With GLLB-SC, we obtain for ordered Ge0.125Si0.875(010) surface (space group Cmm2) (film thickness: 19.0 Å, termination: H) a computed smallest direct gap of 1.017 eV.